Computed values

second transition state in the aqueous cleavage of the Si-Si bond of SiH(OSiH3)2-SiH3 (a cluster model of silicon's native oxide) by F⁻ with NH4⁺, 3 further explicit waters, etchant at 1 mol/L, its parts already together, associative path; at this point: Si-Si breaks by ωB97M-V/SMD//B3LYP-D4 → Si–Si(leaving group) Wiberg bond index 0.35, central Si atomic charge (IAO) 1.59 e, intrinsic atomic orbital (IAO) charge of the departing silicon -0.19 e
first intermediate of the wet-etch step in which aqueous F⁻ breaks the Si-Si bond of SiF₃-SiH₂OH (cluster model of silicon), 3 further explicit waters, etchant at 1 mol/L, associative path; at this point: adduct by ωB97M-V/SMD//B3LYP-D4 → Si–Si(leaving group) Wiberg bond index 0.86, central Si atomic charge (IAO) 1.64 e, intrinsic atomic orbital (IAO) charge of the departing silicon 0.74 e
first transition state in the aqueous cleavage of the Si-Si bond of Si(OH)2-Si on an edge of a ten-atom cage cut from silicon and capped with H, as on a (100) face (a cluster model of silicon) by water (helped by NH3), 3 further explicit waters, etchant at 1 mol/L, associative path; at this point: Si-O forms and H transfer by ωB97M-V/SMD//B3LYP-D4 → Si–Si(leaving group) Wiberg bond index 0.84, central Si atomic charge (IAO) 1.25 e, intrinsic atomic orbital (IAO) charge of the departing silicon -0.08 e, bond order (Wiberg) of the nascent Si–O bond 0.41
the first intermediate in the aqueous cleavage of the Si-Si bond of Si(OH)3-Si(OH)3 (a cluster model of silicon) by OH⁻, 3 further explicit waters, etchant at 1 mol/L, associative path; at this point: adduct by ωB97M-V/SMD//B3LYP-D4 → Si–Si(leaving group) Wiberg bond index 0.78, central Si atomic charge (IAO) 1.42 e, intrinsic atomic orbital (IAO) charge of the departing silicon 1.41 e
first intermediate in the aqueous cleavage of the Si-Si bond of SiH2F-SiH3 (a cluster model of silicon) by F⁻ with NH4⁺, 3 further explicit waters, etchant at 1 mol/L, its parts already together, associative path; at this point: adduct by ωB97M-V/SMD//B3LYP-D4 → Si–Si(leaving group) Wiberg bond index 0.95, central Si atomic charge (IAO) 0.95 e, intrinsic atomic orbital (IAO) charge of the departing silicon 0.30 e